DFT results

Hg$_{3}$STe$_{2}$ (space group P6$_{3}$mc) was studied in r2SCAN meta-GGA (remark: without LO-TO splitting), where its highest phonon wavenumber at q = 0 (without LO–TO splitting) equals 247 cm^-1. Rb$_{5}$H$_{4}$Cl (space group Immm) was studied in HSE06 hybrid DFT (remark: without LO-TO splitting), where its highest phonon wavenumber at q = 0 (without LO–TO splitting) equals 683 cm^-1.